Calculated properties

formula  case  theory  remark  isotropic hf interaction constant a of ⁶⁹Ga [MHz]  ⁶⁹Ga anisotropic hyperfine parameter b (A∥ = a + 2b) [MHz]
wurtzite GaN  nearest-neighbor Mn_{Ga}–Fᵢ pair, charge -1, spin 2, about Cs symmetry, nucleus: Ga with 4 N at 1.89 to 1.96 Å, 3.23 Å from the atom with the most spin, mean of 2 alike  r2SCAN on HSE06 geometries  the isotropic part lacks core polarization; in a test radical the isotropic part was over 25% off the all-electron value  10.7  0.74